Computed values

A Ga atom (bonded to 4 O at 1.82 to 1.89 Å) in non-crystalline In–Ga–Zn oxide with [In]:[Ga]:[Zn] = 3:2:1 (non-defective cell, melt-quench realization 1) was studied in r²SCAN with semicore states (remark: such values missed their lab check; a learned potential made the glass), where its quadrupole interaction constant C_Q of the ⁷¹Ga nucleus equals -12.6 MHz.

CH₃CH₂C(a) → CH₃CHC(a) + H(a) on the Mo(110) facet was studied in rev-vdW-DF2 (remark: not checked against measurements), where its reaction energy at infinite separation of the adsorbed species equals -0.18 eV.